crystal, space group, case, theory, density of states at the Fermi level [states/eV per atom], mean Fermi velocity [10⁵ m/s], energy relative to the unstrained cell [meV/atom], "mean in-plane stress, positive in tension [GPa]"
vanadium disulfide (VS2), "P-3m1, trigonal", under biaxial strain of +1.2% in the (0001) plane, PBE+D3(BJ), 0.761, 3.229, 3.023, 2.504